N migration along the Σ9 (221)[1-10] symmetrical tilt grain boundary in fcc Ir
functional: r2SCAN meta-GGA
remark: this method missed its lab check
Arrhenius activation energy for diffusion along [1-10], including any point-defect formation term: 0.69 eV
Arrhenius activation energy for diffusion along [11-4], including any point-defect formation term: 1.87 eV
change in diffusion activation energy from bulk to boundary (direction of lowest activation energy): -1.57 eV
segregation-corrected activation energy difference, Qgb + E_seg − Q_bulk (easiest direction): -2.71 eV